NaC2N2Br (C2/m)
functional: DFT (PBEsol)
heat of formation: 0.2 eV/atom

tetragonal Ir2SrAs2 (I4/mmm, tetragonal)
functional: DFT (PBEsol)
ρ_0λ within the basal plane: 18.41 10⁻¹⁶ Ω m²
ρ × λ parallel to the c axis: 11.32 10⁻¹⁶ Ω m²
Poisson's ratio (Voigt–Reuss–Hill average): 0.382